First-principles data

| Formula | Space group | Case | Method | Energy of substitution [eV] |
|---|---|---|---|---|
| NiTi2 | Fd-3m, #227 | As(Ni) center, 1 in 8 | r²SCAN | -1.21 |
| MnRb2F5 | P4/mmm, #123 | Ge(Mn) center, 1 in 4 | GGA-PBEsol | 0.72 |